First-principles data

| Compound | Space group | System | Functional | Result |
|---|---|---|---|---|
| RaAg2SnTe4 | I222 | - | HSE06 with spin-orbit coupling | calculated band gap 0.34 eV |
| C5Cl8N4 | P-4 | - | r²SCAN+D4 | net moment 0.00 μB per atom |
| Ni(OH)3 | R3 | - | r²SCAN+U+rVV10 | volume 6.8 Å³ per atom |
| niobium(II) iodide | F-43m | - | r²SCAN+rVV10 | calculated band gap 1.25 eV |
| TiVMoB6 | P-6m2 | - | r²SCAN | volume 8.3 Å³ per atom |
| La2NiCoO6 | R-3 | - | HSE06 | volume 11.3 Å³ per atom |
| Co2MnNPd | P4/mmm | transition: Curie | PBE linear response | Curie-Weiss temperature by linear response 380 K |
| LiPtPu | P63/mmc | - | PBE | density 12.81 g/cm³; energy above competing phases 32 meV/atom; cohesive energy 4.02 eV/atom; states at Fermi level 2.51 per eV per atom |
| AuF6Na | R-3 | - | HSE06 | net moment 0.00 μB per atom |
| Ag2Hg2RaS4 | I4/mcm | - | r²SCAN+rVV10 | density 6.22 g/cm³; cohesive energy 3.07 eV/atom |
| Tl2CdGeTe4 | I-42m | - | r²SCAN | energy of formation -0.35 eV per atom |
| L21 MnRh2Si | - | transition: Curie | PBE | energy of disordered spins above the order 68 meV per spin; share of their size that disordered spins keep 100 %; change of pressure as the spins disorder -0.3 GPa |